V₁₂FeCoNi₂ [Fm3̄]
functional: AM05
density of states N(E) averaged over approximately EF ± 0.4 eV: 1.025 states/eV per atom
excess enthalpy over a mechanical mixture of Pm3̄ V₆CoNi and Pm3̄ V₆FeNi: -2.325 meV atom⁻¹

Ti₃Co₃GeSi₂ [P6̄2m], As dopant on a Si site, 25% As doping
functional: r2SCAN meta-GGA
density of states N(E) averaged over approximately EF ± 0.4 eV: 0.663 states/eV per atom

AgCu5Sn2 [Pmm2], In substituting for Ag, 1 in 4
functional: vdW-DF-C09
density of states N(E) averaged over approximately EF ± 0.4 eV: 0.241 states/eV per atom

Mg2HgZnO4 [P4/mmm]
functional: DFT (PBEsol)
density of states N(E) averaged over approximately EF ± 0.4 eV: 0.085 states/eV per atom